DFT results

We ran TASK on V_O near the interface of SiO2 and Si3N4, with SiO2 on top (1.5 Å from interface 1 in a-SiO2, coordinated by 2 Si) (remark: one site in one model; a metastable level in HSE06; the carrier is trapped on other atoms nearby; not converged with the cell's size; the same calculation in HSE06 missed its lab check) and found that its (+2/+1) charge transition level above the VBM of amorphous Si3N4 is 0.58 eV.